{"compound": "In7AlAs8", "space_group": "I-4m2", "system": "neutral As-on-In antisite (site 3 of 3), 32-atom cell, from the pure elements", "method": "DFT-HSE06", "remark": "doubtful: it includes the strain energy of another functional's geometry", "defect formation energy [eV]": 2.16}
{"compound": "tetragonal Au2Ag2SnBi", "space_group": "I4mm, tetragonal", "system": "neutral antisite Au on the Bi sublattice (Au_{Bi}), 30-atom supercell, elemental reference states", "method": "DFT-PBEsol", "defect formation energy [eV]": 0.36}
{"compound": "trigonal Ta3NbV2C6", "space_group": "P3m1, trigonal", "system": "neutral C vacancy (Vac_{C}) (site 1 of 6), 48-atom supercell, elemental reference states", "method": "DFT-r2SCAN", "defect formation energy [eV]": 0.57}
{"compound": "tetragonal RuCo2Cu", "space_group": "P4/mmm, tetragonal", "system": "neutral Ru vacancy (V_{Ru}), 32-atom supercell, elemental reference states", "method": "DFT (LDA)", "remark": "doubtful: it includes the strain energy of another functional's geometry", "defect formation energy [eV]": 1.92}
{"compound": "tetragonal FrRb2Au3", "space_group": "P4/mmm, tetragonal", "system": "neutral Au vacancy (V_{Au}) (next to 6 Au and 8 Rb), 24-atom supercell, elemental reference states", "method": "GAM", "defect formation energy [eV]": 0.59}
{"compound": "rhombohedral SnSi3C", "space_group": "R3m, rhombohedral", "system": "neutral Si vacancy (V_{Si}) (site 6 of 6), 40-atom supercell, elemental reference states", "method": "DFT (LDA)", "remark": "doubtful: it includes the strain energy of another functional's geometry", "defect formation energy [eV]": -0.64}
{"compound": "tetragonal HfTa5C6", "space_group": "P4/mmm, tetragonal", "system": "neutral antisite Hf on the Ta sublattice (Hf_{Ta}) (site 2 of 3), 48-atom supercell, elemental reference states", "method": "r2SCAN+SOC", "remark": "doubtful: it includes the strain energy of another functional's geometry", "defect formation energy [eV]": -0.95}
{"compound": "orthorhombic In3AlAs4", "space_group": "Amm2, orthorhombic", "system": "neutral As vacancy (V_{As}) (next to 2 Al and 2 In), 32-atom supercell, elemental reference states", "method": "DFT-PBEsol", "remark": "doubtful", "defect formation energy [eV]": 3.01}